First-principles data

MgGd<sub>2</sub>Pd<sub>2</sub> [P4/mbm] / PBE+U / lattice constant a: 7.733 Å / lattice constant c: 3.877 Å
GeSn<sub>4</sub>S<sub>2</sub>Te<sub>3</sub> [I4mm], at 1 GPa / r2SCAN / lattice constant a: 4.301 Å / lattice constant c: 30.51 Å / density: 5.852 g/cm³ / mean distance to the nearest neighbour: 2.803 Å
SnTiTe4 [P-3m1], at 1.5 GPa / rev-vdW-DF2 / lattice constant a: 3.927 Å / lattice constant c: 12.70 Å / density: 6.628 g/cm³ / mean distance to the nearest neighbour: 2.862 Å / shortest distance from Te to its first shell of neighbours: 2.791 Å / longest distance from Te to its first shell of neighbours: 2.932 Å
Co<sub>2</sub>Al<sub>5</sub> [P6<sub>3</sub>/mmc], +1.5% biaxial strain in the (0001) plane / r2SCAN / lattice constant a: 7.719 Å / lattice constant c: 7.460 Å / density: 4.362 g/cm³ / mean distance to the nearest neighbour: 2.390 Å / shortest distance from Co to its first shell of neighbours: 2.343 Å / longest distance from Co to its first shell of neighbours: 2.954 Å [expt.: unstrained Co2Al5 (hP28, P63/mmc): a = 7.68 Å; unstrained Co2Al5 (P63/mmc): density 4.329 g/cm³ (X-ray)]
Pd<sub>2</sub>SnGe [Pmn2<sub>1</sub>], -3% uniaxial strain along [100] / r2SCAN / lattice constant a: 3.520 Å / lattice constant b: 6.252 Å / lattice constant c: 6.432 Å / density: 9.482 g/cm³ / mean distance to the nearest neighbour: 2.581 Å / shortest distance from Sn to its first shell of neighbours: 2.692 Å
Rb5Cl3Br2 [Immm] / PBEsol / lattice constant a: 4.694 Å / lattice constant b: 6.670 Å / lattice constant c: 23.56 Å / density: 3.122 g/cm³ / mean distance to the nearest neighbour: 3.286 Å / shortest distance from Rb to its first shell of neighbours: 3.261 Å
In<sub>2</sub>Ga<sub>3</sub>AlN<sub>6</sub> [Cm], +3% biaxial strain in the (001) plane / PBEsol / lattice constant a: 12.43 Å / lattice constant b: 3.372 Å / lattice constant c: 7.687 Å / density: 5.885 g/cm³ / mean distance to the nearest neighbour: 1.977 Å / shortest distance from Ga to its first shell of neighbours: 1.932 Å
Sm<sub>2</sub>PrMn<sub>2</sub>Sn<sub>2</sub> [Cmcm] / PBE / lattice constant a: 17.45 Å / lattice constant b: 7.010 Å / lattice constant c: 5.875 Å